| Formula | Symmetry | Method | Result | experiment |
|---|---|---|---|---|
| monoclinic PdSe2 | - | DFT (r2SCAN) | density 6.98 g cm⁻³; decomposition energy (negative if stable) -37 meV atom⁻¹; cohesive energy per atom 3.37 eV/atom | PdSe2 (distorted pyrite-type orthorhombic, Pbca): density = 6.77 g/cm³ |
| AcPt3 | P63/mmc | DFT (r2SCAN) | density 16.74 g cm⁻³; decomposition energy (negative if stable) 23 meV atom⁻¹; cohesive energy per atom 6.11 eV/atom; Fermi-level density of states 0.60 per eV per atom | - |
| Y2Al2Sn3 | C2/m | DFT (r2SCAN) | density 5.59 g cm⁻³; decomposition energy (negative if stable) 84 meV atom⁻¹; cohesive energy per atom 4.06 eV/atom; Fermi-level density of states 0.44 per eV per atom | - |
| CdZnSeS | R3m | DFT (r2SCAN) | density 5.01 g cm⁻³; decomposition energy (negative if stable) 86 meV atom⁻¹; cohesive energy per atom 2.79 eV/atom | - |